DFT results

[HISS] monoclinic hafnium oxide, Sr dopant on a Hf site, μ_tot(q = -1) = 1 μB, μ_tot(q = -2) = 0 μB (remark: one charge is never the lowest (negative U); such values missed their lab check): vertical photoluminescence energy for electron capture at charge -1 = 3.24 eV, vertical defect-to-conduction-band transition energy, initial charge -2 = 6.44 eV